DFT results

According to DFT (r2SCAN), an O atom (bonded to 1 In and 2 Zn; to 2 In and 2 Zn without the defect; 1.58 Å from the defect) at interstitial H (charge +1; as a hydroxyl; nearest metals Zn at 2.3 Å, Zn at 2.4 Å, In at 2.5 Å, In at 2.7 Å and Zn at 2.9 Å) in amorphous In-Zn oxide (In:Zn = 1:5) (remark: such values missed their lab check; a learned potential made the glass) has a nuclear quadrupole coupling constant C_Q of ¹⁷O of -3.20 MHz and an electric-field-gradient (EFG) asymmetry η of 0.53.

At the DFT (r2SCAN) level, an O atom (bonded to 4 In; to 3 In without the defect; 2.56 Å from the defect) at an O vacancy with one H 3.4 Å away (charge -1; as H on metal; the missing O was bonded to 3 In and 1 Zn; the metals nearest to the vacant site are Zn at 1.6 Å, In at 1.9 Å, In at 1.9 Å, In at 2.8 Å and In at 3.4 Å) in amorphous In-Zn oxide (In:Zn = 1:1) (remark: such values missed their lab check; a learned potential made the glass; it may ionize in a larger cell; metals trap two of the electrons, and in HSE06 such forms are almost never as stable as charge +1) shows a nuclear quadrupole coupling constant C_Q of ¹⁷O of 2.30 MHz and an electric-field-gradient (EFG) asymmetry η of 0.37.

According to DFT (r2SCAN), an O atom (bonded to 1 Ga and 3 Zn; 3.82 Å from the defect) at interstitial H (charge -1; as a hydroxyl; nearest metals Zn at 2.2 Å, Zn at 2.4 Å, Zn at 2.5 Å, Zn at 2.6 Å and Zn at 2.7 Å) in a-Ga-Zn-O (cation ratio Ga:Zn = 1:2) (remark: such values missed their lab check; a learned potential made the glass; metals trap two of the electrons, and in HSE06 such forms are almost never as stable as charge +1; includes a lasting rearrangement of the glass; the sign means little, as η is near 1) has a nuclear quadrupole coupling constant C_Q of ¹⁷O of 3.07 MHz and an electric-field-gradient (EFG) asymmetry η of 0.92.

According to LAK on r²SCAN geometries, an O atom (bonded to 2 Ga and 1 Zn; 3.22 Å from the defect) at an O vacancy (charge 0; the missing O was bonded to 3 Ga; nearest metals Ga at 1.5 Å, Ga at 1.5 Å, Ga at 2.0 Å, Ga at 3.2 Å and Zn at 3.3 Å) in a-Ga-Zn-O (cation ratio Ga:Zn = 5:1) (remark: such values missed their lab check; a learned potential made the glass) has a nuclear quadrupole coupling constant C_Q of ¹⁷O of -4.63 MHz.

According to LAK on r²SCAN geometries, an O atom (bonded to 3 Ga; 2.78 Å from the defect) at an O vacancy (charge 0; the missing O was bonded to 1 In and 2 Ga; nearest metals In at 1.3 Å, Ga at 1.8 Å, Ga at 2.4 Å, In at 3.3 Å and Zn at 3.5 Å) in amorphous 2:3:1 indium-gallium-zinc oxide (remark: such values missed their lab check; a learned potential made the glass) has a nuclear quadrupole coupling constant C_Q of ¹⁷O of 5.12 MHz.

According to HSE06 on r²SCAN geometries, an O atom (bonded to 1 In, 1 Ga and 2 Zn at 1.86 to 2.27 Å) in amorphous In-Ga-Zn oxide (In:Ga:Zn = 1:3:2) (defect-free, quenched sample 8) (remark: such values missed their lab check; a learned potential made the glass) has a nuclear quadrupole coupling constant C_Q of ¹⁷O of 2.50 MHz.

According to HSE06 on r²SCAN geometries, an O atom (bonded to 3 Ga; 2.52 Å from the defect) at an O vacancy with one H 4.4 Å away (charge +1; as H on metal; the missing O was bonded to 2 Ga and 1 Zn; the metals nearest to the vacant site are Ga at 1.8 Å, Ga at 2.0 Å, Zn at 2.7 Å, Zn at 2.9 Å and Zn at 3.2 Å) in a-InGaZnO₄ (cooling rate 3 K/ps) (remark: such values missed their lab check; a learned potential made the glass) has a nuclear quadrupole coupling constant C_Q of ¹⁷O of 5.18 MHz.

According to LAK on r²SCAN geometries, an O atom (bonded to 2 Ga and 1 Zn; 2.73 Å from the defect) at an O vacancy holding two H (charge +2; as one H on metal and a hydroxyl; the missing O was bonded to 2 Ga and 1 Zn; nearest metals Ga at 1.5 Å, Zn at 2.4 Å, Ga at 2.5 Å, Zn at 3.1 Å and Zn at 3.3 Å) in a-Ga-Zn-O (cation ratio Ga:Zn = 1:1) (remark: such values missed their lab check; a learned potential made the glass) has a nuclear quadrupole coupling constant C_Q of ¹⁷O of 4.09 MHz.

At the HSE06 on r²SCAN geometries level, an O atom (bonded to 3 In; to 4 In without the defect; 2.61 Å from the defect) at an O vacancy (charge +2; the missing O was bonded to 2 In and 1 Zn; nearest metals Zn at 1.5 Å, In at 2.1 Å, Zn at 2.7 Å, In at 2.9 Å and Zn at 3.1 Å) in a-In-Zn-O (cation ratio In:Zn = 2:1) (remark: such values missed their lab check; a learned potential made the glass) shows a nuclear quadrupole coupling constant C_Q of ¹⁷O of 2.61 MHz.

According to LAK on r²SCAN geometries, an O atom (bonded to 3 In; 3.49 Å from the defect) at an O vacancy (charge 0; the missing O was bonded to 2 In and 1 Ga; nearest metals In at 1.9 Å, In at 2.1 Å, Ga at 2.2 Å, In at 3.6 Å and In at 3.6 Å) in a-In-Ga-O (cation ratio In:Ga = 2:1) (remark: such values missed their lab check; a learned potential made the glass; it may ionize in a larger cell) has a nuclear quadrupole coupling constant C_Q of ¹⁷O of 5.46 MHz.

At the LAK on r²SCAN geometries level, an O atom (bonded to 3 In and 1 Ga; 3.53 Å from the defect) at interstitial H (charge -1; as H on metal; nearest metals Ga at 1.5 Å, Ga at 2.6 Å, Ga at 2.9 Å, In at 2.9 Å and Ga at 3.0 Å) in amorphous In-Ga oxide (In:Ga = 1:1) (remark: such values missed their lab check; a learned potential made the glass; usually not the lowest form at this charge; includes a lasting rearrangement of the glass) shows a nuclear quadrupole coupling constant C_Q of ¹⁷O of 3.70 MHz.

According to DFT (r2SCAN), an O atom (bonded to 1 In, 1 Ga and 1 Zn at 1.85 to 2.17 Å) in amorphous 4:1:1 indium-gallium-zinc oxide (defect-free, quenched sample 5) (remark: such values missed their lab check; a learned potential made the glass; the sign means little, as η is near 1) has a nuclear quadrupole coupling constant C_Q of ¹⁷O of 4.03 MHz and an electric-field-gradient (EFG) asymmetry η of 0.94.

According to HSE06 on r²SCAN geometries, an O atom (bonded to 3 In and 1 Ga; 3.23 Å from the defect) at interstitial H (charge +1; as a hydroxyl; nearest metals Ga at 2.4 Å, In at 2.6 Å, Ga at 2.7 Å, Ga at 2.7 Å and In at 3.2 Å) in amorphous 3:2:1 indium-gallium-zinc oxide (remark: such values missed their lab check; a learned potential made the glass) has a nuclear quadrupole coupling constant C_Q of ¹⁷O of 1.13 MHz.

At the LAK on r²SCAN geometries level, an O atom (bonded to 2 In and 1 Zn; 2.54 Å from the defect) at an O vacancy holding one H (charge +1; as H on metal; the missing O was bonded to 4 In; nearest metals In at 2.0 Å, In at 2.4 Å, In at 2.4 Å, In at 2.9 Å and In at 3.4 Å) in a-In-Zn-O (cation ratio In:Zn = 5:1) (remark: such values missed their lab check; a learned potential made the glass) shows a nuclear quadrupole coupling constant C_Q of ¹⁷O of 5.77 MHz.

At the HSE06 on r²SCAN geometries level, an O atom (bonded to 1 In and 2 Ga; 2.84 Å from the defect) at an O vacancy holding one H (charge +1; as H on metal; the missing O was bonded to 1 In and 3 Ga; nearest metals Ga at 1.9 Å, Ga at 2.1 Å, Ga at 2.5 Å, In at 2.5 Å and Ga at 3.2 Å) in amorphous 1:4:1 indium-gallium-zinc oxide (remark: such values missed their lab check; a learned potential made the glass) shows a nuclear quadrupole coupling constant C_Q of ¹⁷O of 5.63 MHz.

According to LAK on r²SCAN geometries, an O atom (bonded to 3 Ga; 2.64 Å from the defect) at an O vacancy with one H 3.0 Å away (charge -1; as H on metal; the missing O was bonded to 3 Ga; the metals nearest to the vacant site are Ga at 1.0 Å, Ga at 1.8 Å, Ga at 2.5 Å, Ga at 3.0 Å and Ga at 3.2 Å) in amorphous Ga2O3 (remark: such values missed their lab check; a learned potential made the glass; metals trap two of the electrons; includes a lasting rearrangement of the glass) has a nuclear quadrupole coupling constant C_Q of ¹⁷O of 6.21 MHz.

At the LAK on r²SCAN geometries level, an O atom (bonded to 1 Ga and 3 Zn; 3.43 Å from the defect) at an O vacancy (charge +2; the missing O was bonded to 1 In and 3 Zn; nearest metals Zn at 2.2 Å, Zn at 2.2 Å, Zn at 2.3 Å, In at 2.4 Å and Zn at 3.0 Å) in amorphous 1:3:6 indium-gallium-zinc oxide (remark: such values missed their lab check; a learned potential made the glass; includes a lasting rearrangement of the glass; the sign means little, as η is near 1) shows a nuclear quadrupole coupling constant C_Q of ¹⁷O of -2.12 MHz.

At the LAK on r²SCAN geometries level, an O atom (bonded to 3 In and 1 Zn; 2.49 Å from the defect) at an O vacancy holding one H (charge -1; as H on metal; the missing O was bonded to 4 In; nearest metals In at 1.7 Å, In at 1.8 Å, In at 2.2 Å, In at 2.4 Å and Zn at 3.2 Å) in amorphous 5:1:3 indium-gallium-zinc oxide (remark: such values missed their lab check; a learned potential made the glass; it may ionize in a larger cell; metals trap two of the electrons, and in HSE06 such forms are almost never as stable as charge +1) shows a nuclear quadrupole coupling constant C_Q of ¹⁷O of 1.78 MHz.

At the DFT (r2SCAN) level, an O atom (of a hydroxyl; neighbours In at 2.35 Å (which has 7 O), In at 2.43 Å (5 O), In at 2.46 Å (5 O); H at 0.969 Å; 0.97 Å from the defect) at interstitial H (charge -1; as a hydroxyl; nearest metals In at 2.6 Å, In at 2.7 Å, In at 2.8 Å, In at 2.8 Å and In at 2.9 Å) in amorphous form of In₂O₃ (remark: such values missed their lab check; a learned potential made the glass; metals trap two of the electrons, and in HSE06 such forms are almost never as stable as charge +1; includes a lasting rearrangement of the glass) shows a nuclear quadrupole coupling constant C_Q of ¹⁷O of -6.76 MHz and an electric-field-gradient (EFG) asymmetry η of 0.27.

At the LAK on r²SCAN geometries level, an O atom (bonded to 3 Ga; 2.48 Å from the defect) at an O vacancy (charge +2; the missing O was bonded to 3 Ga; nearest metals Ga at 1.7 Å, Ga at 2.1 Å, Ga at 2.2 Å, Ga at 2.5 Å and Ga at 3.3 Å) in a-In-Ga-O (cation ratio In:Ga = 1:5) (remark: such values missed their lab check; a learned potential made the glass) shows a nuclear quadrupole coupling constant C_Q of ¹⁷O of 3.56 MHz.

According to DFT (r2SCAN), an O atom (bonded to 3 In; to 4 In without the defect; 2.75 Å from the defect) at an O vacancy (charge +2; the missing O was bonded to 4 In; nearest metals In at 2.2 Å, In at 2.4 Å, In at 2.7 Å, In at 2.7 Å and In at 3.3 Å) in a-In-Ga-O (cation ratio In:Ga = 3:1) (remark: such values missed their lab check; a learned potential made the glass; includes a lasting rearrangement of the glass) has a nuclear quadrupole coupling constant C_Q of ¹⁷O of 4.02 MHz and an electric-field-gradient (EFG) asymmetry η of 0.42.

At the LAK on r²SCAN geometries level, an O atom (bonded to 2 In and 2 Zn; 3.45 Å from the defect) at an O vacancy holding two H (charge +2; as one H on metal and a hydroxyl; the missing O was bonded to 1 In and 3 Zn; nearest metals Zn at 1.7 Å, In at 1.9 Å, Zn at 2.2 Å, Zn at 2.7 Å and In at 3.3 Å) in a-In-Zn-O (cation ratio In:Zn = 1:2) (remark: such values missed their lab check; a learned potential made the glass) shows a nuclear quadrupole coupling constant C_Q of ¹⁷O of -2.68 MHz.

According to DFT (r2SCAN), an O atom (bonded to 2 In, 1 Ga and 1 Zn; 3.35 Å from the defect) at an O vacancy holding two H (charge 0; as two H on metals; the missing O was bonded to 3 In; nearest metals In at 1.9 Å, In at 2.1 Å, In at 2.3 Å, In at 3.1 Å and Ga at 3.4 Å) in amorphous In-Ga-Zn oxide (In:Ga:Zn = 2:1:1) (remark: such values missed their lab check; a learned potential made the glass) has a nuclear quadrupole coupling constant C_Q of ¹⁷O of -2.52 MHz and an electric-field-gradient (EFG) asymmetry η of 0.37.

According to DFT (r2SCAN), an O atom (bonded to 1 In and 3 Zn; 3.01 Å from the defect) at interstitial H (charge -1; as H on metal; nearest metals Zn at 1.7 Å, In at 1.9 Å, Zn at 2.2 Å, Zn at 3.3 Å and Zn at 3.3 Å) in amorphous 5:1:6 indium-gallium-zinc oxide (remark: such values missed their lab check; a learned potential made the glass; usually not the lowest form at this charge) has a nuclear quadrupole coupling constant C_Q of ¹⁷O of -1.11 MHz and an electric-field-gradient (EFG) asymmetry η of 0.89.